With DFT-r2SCAN, we obtain for Sr2InAg4Ga3 (space group P-4m2) a density of states within about 0.2 eV of the Fermi level of 0.439 states/eV per atom.